Computed values

PBEsol run on GaN4PZn2 (#82) finished: mh* (harmonic average over directions) = 1.009 mₑ, Voigt–Reuss–Hill shear modulus = 104.5 GPa, E_VRH = 266.2 GPa, c11 = 287.1 GPa, c12 = 140.9 GPa
SG4 run on BeMg3S4 (I-42m) finished: mh* (harmonic average over directions) = 0.624 mₑ
PBEsol run on CaMgF4 (P4/mmm) finished: mh* (harmonic average over directions) = 1.903 mₑ, enthalpy of mixing ΔH_mix from the Fm-3m end members CaF2 and MgF2 = 41.25 meV/atom
HLE16 run on K2NaLiAg4I8 (P222) finished: mh* (harmonic average over directions) = 0.917 mₑ